DFT results

| crystal | symmetry | case | theory | remark | result |
|---|---|---|---|---|---|
| Y6Cu6TeSe2 | P-62m, No. 189 | - | PET-OMAD-S (machine-learned potential) | - | bulk elastic modulus 75 GPa |
| MoSn4S10 | C2/m, No. 12 | two-dimensional crystal, 1 layer | r²SCAN | - | electronic DOS in a window of about ±0.2 eV centered on the Fermi energy 0.160 states/eV per atom; electron spin polarization in an energy window around EF 99.83 %; highest spin moment of any atom 1.458 Bohr magnetons |
| CaHgI2(11-20) surface | R-3m, No. 166 | 11.0 Å film | HSE | - | surface energy 0.17 J/m2 |
| SrW4O12 | Im-3m, No. 229 | neutral H interstitial (H_i), 34-atom cell | GGA-PBEsol | doubtful: the cell's symmetry or starting geometry may have kept it from a lower structure | electronic DOS in a window of about ±0.4 eV centered on the Fermi energy 0.206 states/eV per atom |